Simulation summary

Rh2NiAl3 intermetallic [P4/mmm] was studied in TPSS, where its density of states within about 0.4 eV of the Fermi level equals 0.387 states/eV per atom.

Within r²SCAN, MgAs2 (magnesium arsenide) [I4_122] is found to have a density of 3.994 g/cm³, a mean distance to the nearest neighbour of 2.529 Å, a lattice constant a of 7.937 Å, a lattice constant c of 4.597 Å and a mean distance from the Mg site to its 4 nearest neighbours of 2.666 Å.